Computed values

r2SCAN+rVV10 gives the band of the O-H stretch of weakly hydrogen-bonded OH bonded to Si (the lower in wavenumber of 2 such; 4 modes per cell) at the reacting site before the step O-H* + RuCpEt(CO)2 → O-Ru(C5H5)(CO)2* + C2H6 on Q³ α-cristobalite SiO2(101) surface (4.9 SiOH nm⁻²) (A_cell = 1.6 nm²) (remark: not checked against measurements) an infrared intensity per cell for polarization perpendicular to the surface of 71 km/mol.